[MVS] rhombohedral F2 O1 Sc2 Se1 (No. 166), cell parameters taken from Lu2OSeF2: calculated E_g = 1.83 eV
[MACE-MPA-0 (machine-learned potential)] monoclinic Au2 Bi1 In1 (No. 6) (remark: doubtful: it relaxed to a cell whose proportions differ from the given one's by over 8%): volume per atom = 23.6 A^3/atom